Computed values

* (111)-oriented polar orthorhombic Hf0.5Zr0.5O2 (space group Pca2_1) between short-circuited (0001)-oriented ruthenium electrodes, 6 cation planes thick, ordered alloy, hcp Ru strained to fit the film, abrupt single-domain model, polarization counted from cubic fluorite, with 1/2 O removed and 1/2 N added for each outermost cation at its top interface, polarized away from the top interface, at the interface that the polarization points away from: r²SCAN+rVV10 (remark: not checked against measurements) maximum protrusion of film oxygen beyond the film's outermost cations 0.77 Å
* (001)-oriented polar orthorhombic Hf0.5Zr0.5O2 (space group Pca2_1) between short-circuited (110)-oriented tungsten electrodes, 8 cation planes thick, ordered alloy, bcc W strained to fit the film, abrupt single-domain model, polarization counted from cubic fluorite, with 1/2 H added for each outermost cation at its top interface, polarized toward the top interface, at the interface that the polarization points toward: r²SCAN+rVV10 (remark: not checked against measurements) maximum protrusion of film oxygen beyond the film's outermost cations 0.89 Å
* (001)-oriented polar orthorhombic Hf0.5Zr0.5O2 (space group Pca2_1) between short-circuited (110)-oriented molybdenum electrodes, 8 cation planes thick, ordered alloy, bcc Mo strained to fit the film, abrupt single-domain model, polarization counted from cubic fluorite, with 1/2 N added for each outermost cation at its top interface, polarized away from the top interface, at the interface that the polarization points away from: r²SCAN+rVV10 (remark: not checked against measurements) maximum protrusion of film oxygen beyond the film's outermost cations 1.78 Å